Sn3GeSi6 (space group R3m, #160) by PET-MAD-S 1.6+D3(BJ) (machine-learned potential) (remark: without LO-TO splitting) -> highest Γ-point phonon frequency 469 cm⁻¹
Ga2AlPAs2 (space group P3m1, #156) by hybrid DFT (HSE06) (remark: without LO-TO splitting) -> highest Γ-point phonon frequency 417 cm⁻¹
Ta4Cr (space group I4/m, #87) by PET-OMat-S (machine-learned potential) (remark: without LO-TO splitting) -> highest Γ-point phonon frequency 206 cm⁻¹
Mg2Zn3S4Te (space group R3m, #160), +1.5% biaxial strain in the (0001) plane, other dimensions held by DFT-PBEsol (remark: without LO-TO splitting) -> highest Γ-point phonon frequency 382 cm⁻¹
cubic perovskite BaMoO3, -0.5% uniaxial strain along [001] by PET-OMat-S (machine-learned potential) (remark: without LO-TO splitting) -> highest Γ-point phonon frequency 482 cm⁻¹
C11b Ti2Pd, -1.5% biaxial strain in the (110) plane by DFT (r2SCAN) (remark: without LO-TO splitting) -> highest Γ-point phonon frequency 327 cm⁻¹
Sr2Cu3Ge (space group R-3m, #166) by hybrid DFT (HSE06) (remark: without LO-TO splitting) -> highest Γ-point phonon frequency 151 cm⁻¹
Na2SnSTe2 (space group P3m1, #156), on the lattice of Ag2SnSTe2 by PET-OMAD-S (machine-learned potential) (remark: without LO-TO splitting) -> highest Γ-point phonon frequency 249 cm⁻¹
infinite-layer LaNiO2, -2.4% biaxial strain in the (001) plane, other dimensions held by HSEsol (remark: doubtful; without LO-TO splitting) -> highest Γ-point phonon frequency 652 cm⁻¹
GeS2 (space group Fdd2, #43), +1.6% uniaxial strain along [010], other dimensions held by DFT (r2SCAN) (remark: without LO-TO splitting) -> highest Γ-point phonon frequency 432 cm⁻¹
BaLaTe2 (space group R-3m, #166) by DFT (r2SCAN) (remark: without LO-TO splitting) -> highest Γ-point phonon frequency 135 cm⁻¹
Pt4Si3Ge (space group Pm) by hybrid DFT (HSE06) (remark: without LO-TO splitting) -> highest Γ-point phonon frequency 406 cm⁻¹
Li2CdSnS4 (space group I-42m, #121) by PET-OMAD-S (machine-learned potential) (remark: without LO-TO splitting) -> highest Γ-point phonon frequency 380 cm⁻¹
MgNb2Ni3 (space group P4/mmm, #123), -1.6% biaxial strain in the (001) plane by HSEsol (remark: without LO-TO splitting) -> highest Γ-point phonon frequency 299 cm⁻¹
Cu2SnTe3 (space group Imm2, #44), +1.6% biaxial strain in the (001) plane by DFT (LDA) (remark: without LO-TO splitting) -> highest Γ-point phonon frequency 189 cm⁻¹
Mg2BN2Br (space group C2/c, #15) by DFT (r2SCAN) (remark: without LO-TO splitting) -> highest Γ-point phonon frequency 1759 cm⁻¹
TiPt4Al3 (space group I4/mmm), on the lattice of TiRu4Al3 by DFT-PBEsol (remark: without LO-TO splitting) -> highest Γ-point phonon frequency 385 cm⁻¹
MnAl2S2Se2 (space group P1, #1) by DFT (r2SCAN) (remark: without LO-TO splitting) -> highest Γ-point phonon frequency 427 cm⁻¹
Na2CuAsS4 (space group I-42m, #121), on the lattice of Na2CuSbS4 by DFT (r2SCAN) (remark: without LO-TO splitting) -> highest Γ-point phonon frequency 357 cm⁻¹
GaAl4AsSb4 (space group R3m, #160), -1.5% biaxial strain in the (0001) plane by DFT (r2SCAN) (remark: without LO-TO splitting) -> highest Γ-point phonon frequency 366 cm⁻¹
PdBaAs (space group P-6m2) by PET-OMAD-S (machine-learned potential) (remark: without LO-TO splitting) -> highest Γ-point phonon frequency 207 cm⁻¹
TaNbSiC3 (space group P3m1, #156), on the lattice of TaCrSiC3 by DFT-PBEsol (remark: without LO-TO splitting) -> highest Γ-point phonon frequency 839 cm⁻¹
HfIn2Al (space group I-4m2) by PET-OMat-S (machine-learned potential) (remark: without LO-TO splitting) -> highest Γ-point phonon frequency 212 cm⁻¹
Zr2CSb (space group P63/mmc, #194) by DFT (LDA) (remark: without LO-TO splitting) -> highest Γ-point phonon frequency 563 cm⁻¹
MgYAlPb2 (space group P3m1) by DFT-PBEsol (remark: without LO-TO splitting) -> highest Γ-point phonon frequency 228 cm⁻¹
PtS (space group P42/m, #84), +0.75% biaxial strain in the (001) plane by hybrid DFT (HSE06) (remark: without LO-TO splitting) -> highest Γ-point phonon frequency 449 cm⁻¹
ZrAgAl2 (space group P4/mmm, #123) by PET-OMAD-S (machine-learned potential) (remark: without LO-TO splitting) -> highest Γ-point phonon frequency 307 cm⁻¹
BaPdPt2O6 (space group Cmmm, #65), on the lattice of SrPdPt2O6 by DFT-PBEsol (remark: without LO-TO splitting) -> highest Γ-point phonon frequency 726 cm⁻¹
WMo2VC4 (space group Pmm2, #25) by DFT-PBEsol (remark: without LO-TO splitting) -> highest Γ-point phonon frequency 754 cm⁻¹
Ta3Au2 (space group I4/mmm, #139) by DFT (r2SCAN) (remark: without LO-TO splitting) -> highest Γ-point phonon frequency 183 cm⁻¹
CaSnTe2 (space group P4/mmm, #123) by DFT-PBEsol (remark: without LO-TO splitting) -> highest Γ-point phonon frequency 172 cm⁻¹
NiAl2 (space group Cmmm, #65) by hybrid DFT (HSE06) (remark: without LO-TO splitting) -> highest Γ-point phonon frequency 404 cm⁻¹